DFT results

r2SCAN ΔSCF on HSE06 geometries gives a Hf atom (bonded to 6 O at 1.99 to 2.24 Å; 2.1 Å from the defect's centre; 1.1 Å into the monoclinic HfO2 from the interface) at an O vacancy (charge +2; 0.6 Å into the amorphous SiO2 from the interface) in a stack of monoclinic-phase (001) HfO2 on top of a-SiO2 (remark: atoms' shifts narrowly missed their lab check; one small model of the interface; the frozen core made Hf's shifts 21% too large in test molecules) a XPS binding-energy shift of Hf 4f from the same atom's defect-free value of 0.92 eV.
HSE06 ΔSCF on HSE06+D3(BJ) geometries gives a Hf atom (bonded to 5 O at 1.94 to 2.55 Å and 1 S at 2.92 Å; 2.0 Å from the defect's centre; 1.4 Å into the amorphous HfO2 from the interface) at an O dangling bond (backed by two Hf) (charge -1; 1.2 Å into the amorphous HfO2 from the interface) in a stack of amorphous HfO2 on monolayer MoS2 (remark: atoms' shifts narrowly missed their lab check; one small model of the interface; the frozen core made Hf's shifts 21% too large in test molecules) an E_B − ⟨E_B⟩ for Hf 4f (average taken inside the amorphous HfO2 without the defect) of -0.87 eV.
PBEsol ΔSCF on HSE06 geometries predicts that a Hf atom (bonded to 6 O at 1.96 to 2.44 Å; 4.1 Å into the amorphous HfO2 from the SiO2/HfO2 interface nearest the channel's lower face) in a stack of La-doped HfO2/SiO2/Si(001) (remark: atoms' shifts narrowly missed their lab check; one small model of the interface; a final state kept from drawing electrons into an empty level; the frozen core made Hf's shifts 21% too large in test molecules) has a Hf 4f core-level shift with respect to the mean binding energy in the a-HfO2 interior of 0.11 eV, an initial-state (IS) term of the Hf 4f core-level shift (CLS) with the mean line inside the amorphous HfO2 taken as zero of 0.11 eV and a final-state contribution to the Hf 4f core-level shift relative to the mean line inside the amorphous HfO2 of 0.00 eV.
PBEsol ΔSCF on r2SCAN geometries gives yttrium-site hafnium neighboring an yttrium vacancy in cubic Y2O3 (Ia-3, No. 206) (charge -2, on the Y site with 6 O at 2.28 Å and the Y site with 6 O at 2.25 to 2.33 Å, atom: Hf with 6 O at 1.99 to 2.26 Å, part of the defect) (remark: such values missed their lab check, which had only other elements; the frozen core may make Hf's shifts 10 to 20% too large) a Hf 4f core-level binding energy shift relative to substitutional Hf on the Y site in charge state +1 of -1.03 eV.
PBEsol ΔSCF on HSE06 geometries gives a Hf atom (bonded to 5 O at 1.96 to 2.07 Å; 2.3 Å from the defect's centre; 2.1 Å into the amorphous HfO2 from the interface) at an O vacancy with added 2 H (charge +4; at the interface) in a stack of HfO2 on In3GaZn2O8 (both amorphous) (remark: atoms' shifts narrowly missed their lab check; one small model of the interface; includes a wider rearrangement of the stack; the passivant doesn't stay bonded at the defect; the frozen core made Hf's shifts 21% too large in test molecules) a XPS binding-energy shift of Hf 4f from the same atom's defect-free value of 0.82 eV, a Hf 4f core-level shift in the initial-state approximation, with respect to the same atom in the absence of the defect of 0.78 eV and a screening part of the defect-induced Hf 4f core-level shift (same atom, with vs. without the defect) of 0.04 eV.
PBEsol ΔSCF on r2SCAN geometries predicts that hafnium-site indium neighboring an oxygen vacancy in monoclinic HfO2 (charge -3, on the O site with 3 Hf at 2.04 to 2.14 Å, atom: Hf with 6 O at 2.12 to 2.26 Å, 2.0 Å from the defect) (remark: such values missed their lab check, which had only other elements; the frozen core may make Hf's shifts 10 to 20% too large) has a Hf 4f XPS chemical shift relative to the defect-free host of -1.84 eV.